Sr2NiAuN (space group No. 123) by r2SCAN+SOC -> volume 20.7 Å³/atom